compound & symmetry & theory & remark & result \\
\hline
Ca3Pd15Sb2 & P4/mmm & r2SCAN meta-GGA & - & density 9.72 g/cc; E$_{compound}$ − E$_{competing}$ phases 40 meV per atom; cohesive energy 4.12 eV atom⁻¹; DOS at the Fermi level 0.52 per eV per atom \\
Pb$_{2}$TeO$_{5}$ & C2/c & r2SCAN meta-GGA & - & total magnetic moment per atom 0.00 Bohr magnetons per atom \\
three-coordinated O vacancy next to the Sr dopant in HfO$_{2}$ (Δμ(O) = −2 eV) & - & VASP (PBEsol, Makov-Payne) & Fermi level 2 eV below the conduction edge & energy cost of forming the defect 2.56 eV \\
hP16-WB3 & P63/mmc & r2SCAN meta-GGA & - & formation energy per atom -0.30 eV atom⁻¹ \\